According to PBEsol+DMFT, trirutile-type nickel antimonate has a largest lasting moment of a d shell in the paramagnet of 1.871 μB and a largest instantaneous moment of a d shell of 1.908 μB.

According to TPSSh, a neutral Ti-on-Pb antisite (site 2 of 3) in Pb3Zr2TiO9 (P3m1) (30-atom cell) has a calculated widest gap near the Fermi level of 1.864 eV, a calculated gap between filled and empty levels of 0.000 eV, a net spin moment of the cell of 2 μB and a largest spin moment on one atom of 1.214 μB.

At the HSE06 hybrid DFT level, a neutral interstitial C atom (C_i) in MgCu6Al (P-6m2, hexagonal) (24-site supercell) shows a density of states within about 0.4 eV of the Fermi level of 0.215 states/eV per atom.

According to HSE06 hybrid DFT, a (0001) film of TaRu3 (about 9 Å thick, with Al for the outermost Ru) has a calculated band gap of 0.00 eV.

At the HSEsol+SOC level, a (001) slab of hafnium oxide (HfO2) (Pbcn, orthorhombic) (film 10.4 angstroms in thickness) shows a calculated band gap of 5.13 eV. As measured, bulk HfO2 (phase not stated) has a band gap of 5.9 eV.

According to r2SCAN meta-GGA, Ge substituting for In (10-fold site) in BaRh2In9 (P6/mmm) (1 in 18) has a density of states within about 0.4 eV of the Fermi level of 0.303 states/eV per atom.

According to r2SCAN meta-GGA, CsRbAg2Br6 (I-4m2, tetragonal) has a density of states within about 0.4 eV of the Fermi level of 0.234 states/eV per atom and an energy of mixing from RbAgBr3 and CsAgBr3 in the I4/m structure of 0.713 meV/atom.

According to HSE06 hybrid DFT, a Zn-for-Al substitution (Zn_Al) (next to 6 Al, 3 Cu and 3 W) in WMoCu2Al8 (P312, trigonal) (1 of 24 replaced) has a density of states within about 0.4 eV of the Fermi level of 0.396 states/eV per atom.

At the r²SCAN0 level, a Pb-for-In substitution (Pb_In) in InSn2Br5 (Fmmm, orthorhombic) (1 of 4 replaced) shows a calculated gap between filled and empty levels of 0.000 eV and a largest spin moment on one atom of 0.073 μB.

At the TM level, the (110) surface of ScAuAg (I4mm) (12.4 Å film) (remark: doubtful: it includes the strain energy of another functional's geometry) shows a surface energy of 1.44 J/m2.

At the HSE12s level, a (110) slab of Au4Ag4Sn (I4/mmm, tetragonal) (film 12.6 angstroms in thickness) (remark: doubtful) shows a density of states within about 0.2 eV of the Fermi level of 0.220 states/eV per atom.

According to r2SCAN meta-GGA, Ti2Te3 (C2/m, monoclinic) has a lattice constant a of 14.46 Å, a lattice constant b of 3.954 Å, a lattice constant c of 10.47 Å, a density of 6.245 g/cm³, a mean distance to the nearest neighbour of 2.749 Å and a β of the conventional cell of 121.8 °.

At the HSE06 hybrid DFT level, MoPd3 (R-3m, rhombohedral) shows a density of states within about 0.2 eV of the Fermi level of 0.737 states/eV per atom and a mean Fermi velocity of 5.457 10⁵ m/s.

According to r2SCAN meta-GGA, a B-for-N substitution (B_N) in Ti3Zn3N (Fd-3m, cubic) (1 of 4 replaced) has a substitution energy of 3.12 eV.

At the HSE06 hybrid DFT level, a neutral vacancy on the Se sublattice (V_Se) (site 1 of 2) in Pb3SSe2 (P21/m, monoclinic) (24-site supercell) shows a calculated widest gap near the Fermi level of 0.396 eV and a calculated gap between filled and empty levels of 0.396 eV.

At the PET-OMat-S (machine-learned potential) level, Co4Pd3 (Immm) shows a volume of 12.9 Å³/atom.

According to PET-OMat-S (machine-learned potential), Sc3GeTe2 (C2/c, monoclinic) has a lowest optical phonon at the zone centre (negative if imaginary) of 66.03 cm⁻¹.

At the MACE-MPA-0 (machine-learned potential) level, a (110) slab of NbNi2Al (P4/mmm, tetragonal) (film 17.6 angstroms in thickness) shows a surface energy of 1.91 J/m2.

At the HSE06 hybrid DFT level, Pb5Sn3S8 (Pmm2) shows a calculated band gap of 0.40 eV.

According to HSE06 hybrid DFT, a (100) slab of Fr4TlBr5 (I4, tetragonal) (film 11.3 angstroms in thickness) has a calculated smallest direct gap of 4.864 eV.

At the r2SCAN meta-GGA level, a thin film exposing the (110) face of molybdenum dioxide (MoO2) (~10 Å thick) shows a density of states within about 0.2 eV of the Fermi level of 0.379 states/eV per atom.

At the DFT (PBEsol) level, Hf substituting for Ti in Ti2TaCo3 (P4/mmm) (1 in 8) (remark: doubtful: the cells may be in different spin or electronic states, so their differences needn't come from the stated change) shows a spin polarisation near the Fermi level of -0.37 %, a net spin moment of the cell of 0.152 μB and a largest spin moment on one atom of 0.211 μB.

According to WC, a (10-10) slab of MgPb2Se3 (P-3m1, trigonal) (film 3.6 angstroms in thickness) has a calculated smallest direct gap of 0.864 eV.

At the r²SCAN+SOC level, a (100) slab of ScTiIr (Pnma, orthorhombic) (film 9.7 angstroms in thickness) (remark: doubtful: it includes the strain energy of another functional's geometry) shows a surface energy of 1.92 J/m2.